| compound | symmetry | case | theory | remark | result |
|---|---|---|---|---|---|
| a-InGaZnO (In:Ga:Zn = 1:4:1) | - | Ga atom (bonded to 4 O; 3.04 Å from the defect) at interstitial H (charge +1; as a hydroxyl; nearest metals Ga at 2.3 Å, In at 2.8 Å, Ga at 3.0 Å, Zn at 3.1 Å and Ga at 3.2 Å) | HSE06 on r2SCAN geometries | such values missed their lab check; a learned potential made the glass; includes a lasting rearrangement of the glass | ⁷¹Ga C_Q 13.6 MHz |
| reaction Co(acac)3* → Co(CH3C(O)CHC(CH2)O)(acac)2* + H* on Si-terminated CoSi2(111) precovered with 6.1 H per nm² | - | 1.49 nm² cell, acac: acetylacetonate | optB88-vdW//rev-vdW-DF2 | the same calculation in rev-vdW-DF2 missed its lab check on clean surfaces' barriers; it binds differently on the clean surface | transition-state energy relative to that on the clean surface, both referenced to the gas phase 0.01 eV |
| A-type La2O3 | - | hafnium replacing lanthanum next to zirconium replacing lanthanum, charge 0, on the O site with 4 La at 2.37 to 2.45 Å, atom: Hf with 6 O at 2.08 to 2.17 Å, part of the defect | DFT (r2SCAN) | - | Hf Bader charge q (ground state) 2.58 e |
| Al2SbAs | P-4m2, #115 | tungsten replacing aluminum, chemically ordered alloy | DD-RSH-CAM | - | dNN(W–As) at q = +1 2.48 Å; W off-site displacement, q = +1 0.11 Å; dNN(W–As) at q = 0 2.52 Å; W off-site displacement, q = 0 0.25 Å |